Computed values

With r2SCAN meta-GGA, we obtain for CaMo$_6$S$_8$ (R$\bar{3}$) (cell and coordinates from the r²SCAN meta-GGA) a product of bulk resistivity and electron mean free path for current along a, with constant mean free path of 39.7 ×10⁻¹⁶ Ω m², a ρ₀λ product along c (constant mean free path approximation) of 28.7 ×10⁻¹⁶ Ω m² and a ρ×λ figure of merit (constant mean free path, from the isotropic average of the conductivity tensor) of 35.2 ×10⁻¹⁶ Ω m².
With r2SCAN+SOC, we obtain for PtAg3 (Pm-3m) (remark: not checked against measurements) a ρ₀λ product (constant mean free path approximation) of 11.2 ×10⁻¹⁶ Ω m².
With r2SCAN meta-GGA, we obtain for ZrPdSi (Pnma) (r2SCAN-relaxed structure, b < a < c) a product of bulk resistivity and electron mean free path for current along a, with constant mean free path of 169 ×10⁻¹⁶ Ω m², a b-axis ρ₀λ figure of merit in the constant-mean-free-path approximation of 114 ×10⁻¹⁶ Ω m², a ρ₀λ product along c (constant mean free path approximation) of 182 ×10⁻¹⁶ Ω m² and a ρ×λ figure of merit (constant mean free path, from the isotropic average of the conductivity tensor) of 149 ×10⁻¹⁶ Ω m².
Calculations on TaRuSi (Ima2) (relaxed using the r2SCAN functional, c the shortest axis and b the longest) with GGA-PBEsol yield a product of bulk resistivity and electron mean free path for current along a, with constant mean free path of 12.5 ×10⁻¹⁶ Ω m², a b-axis ρ₀λ figure of merit in the constant-mean-free-path approximation of 44.5 ×10⁻¹⁶ Ω m², a ρ₀λ product along c (constant mean free path approximation) of 59.4 ×10⁻¹⁶ Ω m² and a ρ×λ figure of merit (constant mean free path, from the isotropic average of the conductivity tensor) of 25.2 ×10⁻¹⁶ Ω m².
Calculations on nickel(II) telluride (R$\bar{3}$m) (cell and coordinates from the r²SCAN meta-GGA) with HSE06 hybrid DFT (remark: without dispersion, so weakly bound layers or chains may lie too far apart) yield a product of bulk resistivity and electron mean free path for current along a, with constant mean free path of 10.2 ×10⁻¹⁶ Ω m², a ρ₀λ product along c (constant mean free path approximation) of 15.8 ×10⁻¹⁶ Ω m² and a ρ×λ figure of merit (constant mean free path, from the isotropic average of the conductivity tensor) of 11.5 ×10⁻¹⁶ Ω m².
With GGA-PBEsol, we obtain for W$_2$CoB$_2$ (Immm) (remark: not checked against measurements) a product of bulk resistivity and electron mean free path for current along a, with constant mean free path of 10.4 ×10⁻¹⁶ Ω m², a b-axis ρ₀λ figure of merit in the constant-mean-free-path approximation of 8.63 ×10⁻¹⁶ Ω m², a ρ₀λ product along c (constant mean free path approximation) of 14.6 ×10⁻¹⁶ Ω m² and a direction-averaged ρ₀λ product (constant mean free path approximation) of 10.7 ×10⁻¹⁶ Ω m².
Calculations on L12 Mg3In (Pm-3m) (r2SCAN structure) with LAK yield a ρ₀λ product (constant mean free path approximation) of 9.58 ×10⁻¹⁶ Ω m².
Calculations on rutile-type iridium oxide with r2SCAN meta-GGA (remark: not checked against measurements) yield a product of bulk resistivity and electron mean free path for current along a, with constant mean free path of 10.6 ×10⁻¹⁶ Ω m², a ρ₀λ product along c (constant mean free path approximation) of 15.8 ×10⁻¹⁶ Ω m² and a direction-averaged ρ₀λ product (constant mean free path approximation) of 11.9 ×10⁻¹⁶ Ω m².
Calculations on SrPd2Si2 (I4/mmm) (r2SCAN structure) with HSE06 hybrid DFT yield a product of bulk resistivity and electron mean free path for current along a, with constant mean free path of 10.8 ×10⁻¹⁶ Ω m², a ρ₀λ product along c (constant mean free path approximation) of 11.5 ×10⁻¹⁶ Ω m² and a ρ×λ figure of merit (constant mean free path, from the isotropic average of the conductivity tensor) of 11.0 ×10⁻¹⁶ Ω m².
With r2SCAN+SOC, we obtain for CsCl-type TiRu (cell and coordinates from the r²SCAN meta-GGA) a ρ₀λ product (constant mean free path approximation) of 16.6 ×10⁻¹⁶ Ω m².
With RPBE, we obtain for face-centered tetragonal indium (remark: not checked against measurements) a product of bulk resistivity and electron mean free path for current along a, with constant mean free path of 8.04 ×10⁻¹⁶ Ω m², a ρ₀λ product along c (constant mean free path approximation) of 7.98 ×10⁻¹⁶ Ω m² and a direction-averaged ρ₀λ product (constant mean free path approximation) of 8.02 ×10⁻¹⁶ Ω m².
Calculations on Nb$_2$CAs MAX phase (P6$_3$/mmc) (cell and coordinates from the r²SCAN meta-GGA) with GGA-PBEsol yield a product of bulk resistivity and electron mean free path for current along a, with constant mean free path of 13.7 ×10⁻¹⁶ Ω m², a ρ₀λ product along c (constant mean free path approximation) of 10.7 ×10⁻¹⁶ Ω m² and a ρ×λ figure of merit (constant mean free path, from the isotropic average of the conductivity tensor) of 12.5 ×10⁻¹⁶ Ω m².